First-principles data

formula & symmetry & functional & remark & result \\
\hline
KGe3TaO9 & P-6c2 & r²SCAN & - & high-frequency dielectric constant 3.01; ionic part of the relative permittivity 6.61; refraction index 1.73; optical birefringence 0.085; sub-bandgap reflectance 0.072; optical polarizability 20.7 Å³ per formula unit \\
monoclinic WSiO$_{5}$ & C2/c & r²SCAN & has imaginary modes & high-frequency dielectric constant 4.39; refraction index 2.10; optical birefringence 0.392; sub-bandgap reflectance 0.125; optical polarizability 11.2 Å³ per formula unit; highest LO frequency of the IR-active modes 1150 cm⁻¹ \\